Calculated properties

With SevenNet-0 (machine-learned potential), we obtain for La2Sc2HfZrPt4 (C222) (remark: doubtful: it relaxed to a cell whose proportions differ from the given one's by over 8%) a volume of 23.9 Å³ per atom.
With r²SCAN+D3(BJ), we obtain for In5Ga3Te8 (P3m1) a volume of 33.9 Å³ per atom.